First-principles data

r2SCAN+rVV10 run on NaGaSe2 (I-42d, tetragonal) finished: theoretical E_gap = 2.36 eV
GW (G0W0 from r2SCAN) run on Li6LaSb2As (R3m, rhombohedral), start: r²SCAN finished: theoretical E_gap = 0.88 eV
HSE06 hybrid DFT run on Na2Li2ZnTeO6 (Fddd, orthorhombic) finished: theoretical E_gap = 3.89 eV
DD-r2SCANH run on SiO2 (C2/m, monoclinic) finished: theoretical E_gap = 10.20 eV [experiment: SiO2 (amorphous): band gap = 8.9 eV (approximate)]
HSE06 hybrid DFT run on monoclinic BaBiO3 (C2/m, monoclinic) finished: theoretical E_gap = 0.68 eV
r2SCAN meta-GGA run on Zr4Fe3RuGe4 (P-42m, tetragonal) finished: theoretical E_gap = 0.00 eV
an optimally tuned hybrid with spin-orbit coupling run on KNbO2 (P-6m2) finished: theoretical E_gap = 1.80 eV
r2SCAN meta-GGA run on KMoO3(OH) (P212121, orthorhombic) finished: theoretical E_gap = 4.65 eV
r2SCAN meta-GGA run on Na3BO3 (R-3c, rhombohedral) finished: theoretical E_gap = 3.08 eV
DFT (PBEsol) run on Ir4Ge5 (P-4c2) finished: theoretical E_gap = 0.15 eV
HSE06 hybrid DFT run on Li2O (Fm-3m) finished: theoretical E_gap = 6.65 eV [experiment: band gap = 8.0 eV (single crystal)]
r2SCAN meta-GGA run on ScTi2GeN2 (R-3m, rhombohedral) finished: theoretical E_gap = 0.00 eV
HSE06 hybrid DFT run on BaBe2As2 (I4/mmm, tetragonal) finished: theoretical E_gap = 0.66 eV
HSE06 with spin-orbit coupling run on RbKCu2Te2 (P-3m1, trigonal) finished: theoretical E_gap = 1.39 eV
HSE06 hybrid DFT run on LiAlSiO4 (I-4, tetragonal) finished: theoretical E_gap = 7.22 eV
HSE06 hybrid DFT run on cubic perovskite SrZrO3 finished: theoretical E_gap = 4.88 eV